Calculated properties

At the LDA level, Ba2ScSnO6 [Fm-3m] (remark: without LO-TO splitting) shows a highest-frequency Γ mode without LO–TO splitting of 734 1/cm.

According to SevenNet-l3i5 (machine-learned potential), V$_3$Cu [Cmmm, #65] (remark: without LO-TO splitting) has a highest-frequency Γ mode without LO–TO splitting of 229 1/cm.

According to PET-MAD-S 1.6 (machine-learned potential), η-Hf3N2 [R-3m] (at 4.5 GPa) (remark: without LO-TO splitting) has a highest-frequency Γ mode without LO–TO splitting of 527 1/cm.

According to SevenNet-0 (machine-learned potential), ZnCrF6 [R-3] (remark: without LO-TO splitting) has a highest-frequency Γ mode without LO–TO splitting of 550 1/cm.